MACE-MPA-0 (machine-learned potential) gives ScCuNiGe2 (I-4m2) an elastic constant C44 of 53.34 GPa, a Poisson's ratio (Hill average) of 0.328, a longitudinal speed of sound in a polycrystal of 5.201 km/s, a transverse speed of sound in a polycrystal of 2.633 km/s and an elastic Debye temperature of 352.2 K. DFT (PBEsol) gives Pb6SnSSe6 (R3m) an elastic constant C44 of 48.65 GPa, a Poisson's ratio (Hill average) of 0.265, a longitudinal speed of sound in a polycrystal of 3.451 km/s, a transverse speed of sound in a polycrystal of 1.952 km/s and an elastic Debye temperature of 213.6 K. DFT (PBEsol) gives MnGe2SeTe2 (I4/mmm) (remark: not the ground state) an elastic constant C44 of 23.04 GPa, a largest spin moment on one atom of 4.428 μB, a Poisson's ratio (Hill average) of 0.221, a longitudinal speed of sound in a polycrystal of 4.162 km/s, a transverse speed of sound in a polycrystal of 2.490 km/s and an elastic Debye temperature of 285.9 K. MACE-MPA-0 (machine-learned potential) gives Al3SbO7 (R3m) an elastic constant C44 of 76.28 GPa, a Poisson's ratio (Hill average) of 0.275, a longitudinal speed of sound in a polycrystal of 7.416 km/s, a transverse speed of sound in a polycrystal of 4.133 km/s and an elastic Debye temperature of 603.6 K. MACE-MPA-0 (machine-learned potential) predicts that Ti4WCu3 (P4/mmm) has an elastic constant C44 of 66.66 GPa, a Poisson's ratio (Hill average) of 0.336, a longitudinal speed of sound in a polycrystal of 4.864 km/s, a transverse speed of sound in a polycrystal of 2.416 km/s and an elastic Debye temperature of 327.4 K. SevenNet-l3i5 (machine-learned potential) gives Sc3SnC2 (P63/mmc) an elastic constant C44 of 61.14 GPa, a Poisson's ratio (Hill average) of 0.244, a longitudinal speed of sound in a polycrystal of 6.098 km/s, a transverse speed of sound in a polycrystal of 3.546 km/s and an elastic Debye temperature of 458.6 K. DFT (PBEsol) predicts that SrCuAs (P4/nmm) has an elastic constant C44 of 35.05 GPa, a Poisson's ratio (Hill average) of 0.249, a longitudinal speed of sound in a polycrystal of 4.178 km/s, a transverse speed of sound in a polycrystal of 2.417 km/s and an elastic Debye temperature of 288.2 K. MACE-MPA-0 (machine-learned potential) gives CsNa2OCl (P4/mbm) an elastic constant C44 of 7.09 GPa, a highest zone-centre vibration of the computed cell of 311.1 cm⁻¹, a Poisson's ratio (Hill average) of 0.294, a longitudinal speed of sound in a polycrystal of 4.013 km/s, a transverse speed of sound in a polycrystal of 2.166 km/s and an elastic Debye temperature of 244.0 K.